We ran v2-sregTM on V₄W₃(001) in I4/mmm (10.6 Å slab) and found that its work function is 4.3 eV. We ran r²SCAN on TiIn(110) in Pmma (10.2 Å slab) and found that its work function is 4.0 eV. When CaLa₂O₂(100) in I4/mmm (8.2 Å slab) is calculated with DFT-LDA, the work function is 2.5 eV. When SrLa₂(110) in I4/mmm (7.9 Å slab) is calculated with GGA-PBEsol, the work function is 2.8 eV.